Simulation summary

According to HSE06, Mn on Ga's site next to interstitial N in wurtzite GaN (space group P63mc) (charge +1, spin 2, about Cs symmetry, nucleus: Ga with 4 N at 1.90 to 2.01 Å, 3.44 Å from the atom with the most spin, mean of 2 alike) (remark: a state with opposed spins is lower; not HSE06's ground state) has a quadrupole coupling eQVzz/h of ⁶⁹Ga of 51.7 MHz, a field-gradient asymmetry η of 0.21, a net spin on the atom (in its Voronoi cell) of 0.030 electrons, a net s spin on the atom (in its PAW sphere) of 0.005 electrons, a net p spin on the atom (in its PAW sphere) of 0.028 electrons and a net d spin on the atom (in its PAW sphere) of 0.008 electrons.

At the HSE06 level, Zn_Ga–Zr_Ga in β-gallium sesquioxide (charge +1, spin 1/2, on the Ga site with 4 O at a mean 1.84 Å and the Ga site with 6 O at a mean 2.00 Å, about C1 symmetry, nucleus: Ga with 6 O at 1.92 to 2.06 Å, 2.02 Å from the atom with the most spin) (remark: the sign means little, as η is near 1) shows a quadrupole coupling eQVzz/h of ⁶⁹Ga of -10.4 MHz and a field-gradient asymmetry η of 0.95.